Simulation summary

triclinic La2CdAs2P2 [P-1] by DFT (r2SCAN) -> magnetic moment per atom 0.00 Bohr magnetons per atom
SrZn12 [Ima2] by DFT (r2SCAN) -> volume per atom 16.7 Å³ per atom
orthorhombic Ta2Si3As [Cmcm] by DFT (r2SCAN) -> elastic shear modulus 100 GPa, elastic modulus 251 GPa
rhombohedral CdInPTe [R3m] by hybrid DFT (HSE06) -> calculated Eg 0.59 eV
Ti18Al5Ge7N9 [Cm] by DFT (r2SCAN) -> formation enthalpy -1.17 eV per atom
tetragonal Hf3Si2 [P4/mbm] by DFT (r2SCAN) -> mass per unit volume 10.96 g/cm^3, signed distance to the hull of all other phases (positive above) -21 meV atom⁻¹, cohesive energy per atom 6.53 eV per atom, N(EF) 0.64 per eV per atom; vs measured: density 10.92 g/cm³ (U3Si2 type)
rhombohedral Ce2Be17 [R-3m] by DFT (r2SCAN) -> volume per atom 10.6 Å³ per atom
monoclinic Ta2Te3O14 [P2_1/c] by DFT (r2SCAN) -> compression modulus 120 GPa